Simulation summary

PBEsol on HSE06 geometries predicts that interstitial H (charge +1; 2.9 Å into the 4H-SiC from the interface; nearest its centre are H at 0.0 Å, C at 1.1 Å and Si at 1.7 Å) in a stack of SiO2/4H-SiC(1-100) stack (remark: atoms' shifts narrowly missed their lab check; one small model of the interface) has an initial-state ΔBE(C 1s) due to the defect (single atom, higher ΔBE of 2 site types 2.7 Å from defect center) of 0.86 eV, a defect-induced initial-state Si 2p CLS of a single atom at 2.9 Å from the centre of the defect of 0.55 eV, a defect-induced initial-state C 1s CLS of a single atom at 2.9 Å from the centre of the defect of 0.46 eV, a defect-induced initial-state C 1s CLS of a single atom at 3.0 Å from the centre of the defect of 0.47 eV, a defect-induced Si 2p BE shift without final-state effects (one atom 3.1 Å from the defect center, lower signed value of the 2 site types there) of 0.58 eV and an initial-state ΔBE(Si 2p) due to the defect (single atom, higher ΔBE of 2 site types 3.1 Å from defect center) of 0.64 eV.